| formula | symmetry | functional | result |
|---|---|---|---|
| orthorhombic Sc2InYN4 | Cmmm | r2SCAN meta-GGA | me* 0.34 m_e |
| hexagonal CrN2 | P-6m2 | B3PW91 | computed Eg^dir 1.715 eV |